{"compound": "Mg3Pd2Ga", "space_group": "Fd-3m, No. 227", "method": "DFT-r2SCAN", "stiffness coefficient c11 [GPa]": 165, "stiffness coefficient c12 [GPa]": 53.6, "stiffness coefficient c44 [GPa]": 35.1}
{"compound": "barium dodecahydro-closo-dodecaborate", "space_group": "P31c, No. 159", "method": "DFT-r2SCAN", "stiffness coefficient c11 [GPa]": 29.8, "stiffness coefficient c12 [GPa]": 13.7, "stiffness coefficient c13 [GPa]": 11.1, "stiffness coefficient c33 [GPa]": 34.0, "stiffness coefficient c44 [GPa]": 9.2, "stiffness coefficient c15 [GPa]": -0.5}
{"compound": "MnH2CPO6", "space_group": "C2/m, No. 12", "method": "r2SCAN+U", "stiffness coefficient c46 [GPa]": -6.0}
{"compound": "Ca4RhAu2", "space_group": "R-3m, No. 166", "method": "DFT-r2SCAN", "stiffness coefficient c11 [GPa]": 76.6, "stiffness coefficient c12 [GPa]": 32.7, "stiffness coefficient c13 [GPa]": 34.5, "stiffness coefficient c33 [GPa]": 69.4, "stiffness coefficient c44 [GPa]": 25.0, "stiffness coefficient c14 [GPa]": 5.7}
{"compound": "Mg30NiFeO32", "space_group": "P4/mmm, No. 123", "method": "r2SCAN+U", "stiffness coefficient c11 [GPa]": 311, "stiffness coefficient c12 [GPa]": 95.5, "stiffness coefficient c13 [GPa]": 96.7, "stiffness coefficient c33 [GPa]": 316, "stiffness coefficient c44 [GPa]": 149, "stiffness coefficient c66 [GPa]": 148}
{"compound": "BaGa2Te4", "space_group": "Cccm", "method": "r2SCAN+rVV10", "stiffness coefficient c44 [GPa]": 11.6, "stiffness coefficient c55 [GPa]": 12.9, "stiffness coefficient c66 [GPa]": 19.2}
{"compound": "Ba2MgZrS5", "space_group": "Cmc2_1, No. 36", "method": "r2SCAN+rVV10", "stiffness coefficient c11 [GPa]": 105, "stiffness coefficient c12 [GPa]": 27.9, "stiffness coefficient c13 [GPa]": 35.9, "stiffness coefficient c22 [GPa]": 64.5, "stiffness coefficient c23 [GPa]": 35.7, "stiffness coefficient c33 [GPa]": 67.8}
{"compound": "MoPd5Ag2", "space_group": "I4/mmm, No. 139", "method": "DFT-r2SCAN", "stiffness coefficient c11 [GPa]": 234, "stiffness coefficient c12 [GPa]": 136, "stiffness coefficient c13 [GPa]": 136, "stiffness coefficient c33 [GPa]": 214, "stiffness coefficient c44 [GPa]": 74.5, "stiffness coefficient c66 [GPa]": 94.4}
{"compound": "Mg4IrPt3", "space_group": "P4/mmm", "method": "DFT-r2SCAN", "stiffness coefficient c11 [GPa]": 248, "stiffness coefficient c12 [GPa]": 54.3, "stiffness coefficient c13 [GPa]": 124, "stiffness coefficient c33 [GPa]": 177, "stiffness coefficient c44 [GPa]": 95.1, "stiffness coefficient c66 [GPa]": 30.6}
{"compound": "Sc6Ru5Sn", "space_group": "Immm, No. 71", "method": "DFT-r2SCAN", "stiffness coefficient c44 [GPa]": 59.2, "stiffness coefficient c55 [GPa]": 80.5, "stiffness coefficient c66 [GPa]": 58.7}
{"compound": "silver difluoride", "space_group": "Cmce, No. 64", "method": "r2SCAN+rVV10", "stiffness coefficient c11 [GPa]": 136, "stiffness coefficient c12 [GPa]": 32.9, "stiffness coefficient c13 [GPa]": 64.8, "stiffness coefficient c22 [GPa]": 74.7, "stiffness coefficient c23 [GPa]": 43.6, "stiffness coefficient c33 [GPa]": 105}
{"compound": "Eu(SO4)(OH)", "space_group": "P2_1/c, No. 14", "method": "DFT-r2SCAN", "stiffness coefficient c44 [GPa]": 36.7, "stiffness coefficient c55 [GPa]": 63.1, "stiffness coefficient c66 [GPa]": 36.5, "stiffness coefficient c15 [GPa]": -1.5, "stiffness coefficient c25 [GPa]": 12.8, "stiffness coefficient c35 [GPa]": -5.9}
{"compound": "MgAl", "space_group": "P4/mmm, No. 123", "method": "DFT-r2SCAN", "stiffness coefficient c11 [GPa]": 108, "stiffness coefficient c12 [GPa]": 29.4, "stiffness coefficient c13 [GPa]": 40.5, "stiffness coefficient c33 [GPa]": 108, "stiffness coefficient c44 [GPa]": 37.1, "stiffness coefficient c66 [GPa]": 39.9}
{"compound": "AuTeCl7", "space_group": "P-1, No. 2", "method": "r2SCAN+rVV10", "stiffness coefficient c44 [GPa]": 6.0, "stiffness coefficient c55 [GPa]": 7.5, "stiffness coefficient c66 [GPa]": 4.4, "stiffness coefficient c14 [GPa]": -1.5, "stiffness coefficient c15 [GPa]": -4.0, "stiffness coefficient c16 [GPa]": 2.8}
{"compound": "bismuth zinc oxyborate", "space_group": "Pba2, No. 32", "method": "DFT-r2SCAN", "stiffness coefficient c11 [GPa]": 174, "stiffness coefficient c12 [GPa]": 65.4, "stiffness coefficient c13 [GPa]": 72.3, "stiffness coefficient c22 [GPa]": 133, "stiffness coefficient c23 [GPa]": 88.1, "stiffness coefficient c33 [GPa]": 180}
{"compound": "K3LiP2O7", "space_group": "C2221", "method": "DFT-r2SCAN", "stiffness coefficient c11 [GPa]": 74.1, "stiffness coefficient c12 [GPa]": 33.1, "stiffness coefficient c13 [GPa]": 26.0, "stiffness coefficient c22 [GPa]": 76.7, "stiffness coefficient c23 [GPa]": 19.7, "stiffness coefficient c33 [GPa]": 86.1}
{"compound": "La2YIn3", "space_group": "P4/mmm", "method": "DFT-r2SCAN", "stiffness coefficient c11 [GPa]": 65.9, "stiffness coefficient c12 [GPa]": 48.6, "stiffness coefficient c13 [GPa]": 46.7, "stiffness coefficient c33 [GPa]": 71.7, "stiffness coefficient c44 [GPa]": 41.9, "stiffness coefficient c66 [GPa]": 43.7}
{"compound": "Sr3Y3ScSe8", "space_group": "R-3m, No. 166", "method": "r2SCAN+rVV10", "stiffness coefficient c11 [GPa]": 105, "stiffness coefficient c12 [GPa]": 29.0, "stiffness coefficient c13 [GPa]": 39.8, "stiffness coefficient c33 [GPa]": 90.6, "stiffness coefficient c44 [GPa]": 46.6, "stiffness coefficient c14 [GPa]": -17.6}
{"compound": "WFePt2", "space_group": "P4/mmm, No. 123", "method": "DFT-r2SCAN", "stiffness coefficient c11 [GPa]": 535, "stiffness coefficient c12 [GPa]": 63.4, "stiffness coefficient c13 [GPa]": 170, "stiffness coefficient c33 [GPa]": 394, "stiffness coefficient c44 [GPa]": 132, "stiffness coefficient c66 [GPa]": 76.5}
{"compound": "(VO)3(AsO4)2·2H2O", "space_group": "P-1", "method": "r2SCAN+U", "stiffness coefficient c11 [GPa]": 112, "stiffness coefficient c12 [GPa]": 34.4, "stiffness coefficient c13 [GPa]": 48.2, "stiffness coefficient c22 [GPa]": 168, "stiffness coefficient c23 [GPa]": 48.9, "stiffness coefficient c33 [GPa]": 209}
{"compound": "Ba2PtZn", "space_group": "R3m", "method": "r2SCAN+rVV10", "stiffness coefficient c11 [GPa]": 49.7, "stiffness coefficient c12 [GPa]": 24.5, "stiffness coefficient c13 [GPa]": 8.3, "stiffness coefficient c33 [GPa]": 24.9, "stiffness coefficient c44 [GPa]": 3.1, "stiffness coefficient c14 [GPa]": 1.4}
{"compound": "ScCu4Zn", "space_group": "F-43m, No. 216", "method": "DFT-r2SCAN", "stiffness coefficient c11 [GPa]": 190, "stiffness coefficient c12 [GPa]": 101, "stiffness coefficient c44 [GPa]": 68.1}
{"compound": "C7H6N6O2", "space_group": "P-1, No. 2", "method": "r2SCAN+rVV10", "stiffness coefficient c11 [GPa]": 43.1, "stiffness coefficient c12 [GPa]": 19.5, "stiffness coefficient c13 [GPa]": 16.7, "stiffness coefficient c22 [GPa]": 22.0, "stiffness coefficient c23 [GPa]": 11.1, "stiffness coefficient c33 [GPa]": 24.0}
{"compound": "C14H8Cd3N10S6", "space_group": "P-1, No. 2", "method": "r2SCAN+rVV10", "stiffness coefficient c45 [GPa]": -2.8, "stiffness coefficient c46 [GPa]": 0.4, "stiffness coefficient c56 [GPa]": -1.9}